First-principles data

With rev-vdW-DF2//r2SCAN+rVV10, we obtain for the reaction RuCpEt(CO)2 → Ru(C5H5)(CO)2* + Et* (RuCpEt(CO)2 = dicarbonyl(cyclopentadienyl)(ethyl)ruthenium) on TiN(100) (clean surface) (A = 1.16 nm² per cell) (remark: not checked against measurements) a reaction energy before product desorption, relative to the separated reactants, with the surface annealed of -1.82 eV.
With rev-vdW-DF2//r2SCAN+rVV10, we obtain for the reaction C8H11O3Si* + H2O → C8H12O3Si + OH* at a full inhibitor layer of trimethoxy(phenyl)silane (bound by SiPh(OMe)3 + H* → SiC8H11O2* + CH4O; 2.5 per nm²) on amorphous HfO₂ with 6.7 OH/nm² (A = 1.19 nm² per cell) (remark: r2SCAN+rVV10 missed its lab check on layers' densities and losses; one patch of a glass that a learned potential made) a reaction energy from the separated reactants to the adsorbed products of 0.41 eV, a reaction energy from the separated reactants to the separated products of 0.81 eV and a desorption energy of the gaseous by-product of 0.39 eV.